First-principles data

| Formula | Space group | Functional | Drude plasma energy ħΩ_p [eV] | vF,rms [×10⁵ m/s] | Resistivity–mean free path product (ρλ) [×10⁻¹⁶ Ω m²] | Smallest intraband plasma frequency [eV] | ħω_p (max) [eV] | ρ × λ (best axis) [×10⁻¹⁶ Ω m²] |
|---|---|---|---|---|---|---|---|---|
| La2PdSi3 | Fmmm | r2SCAN | 2.59 | 2.93 | 23.8 | 2.47 | 2.75 | 20.8 |
| ZrNbCu2Sn4 | P4mm | r2SCAN | 2.50 | 4.45 | 37.1 | 1.67 | 2.83 | 29.5 |